LDA gives B2Fe3Ni (space group Fmm2) (biaxial ε_∥ = -2%, (001) plane) a theoretical band gap of 0.0 eV.

PBEsol predicts that CFe2O (space group R-3m) (AFM, alternating (11-20) planes) has a density of states within about 0.4 eV of the Fermi level of 0.801 states/eV per atom and a largest spin moment on one atom of 1.697 μB.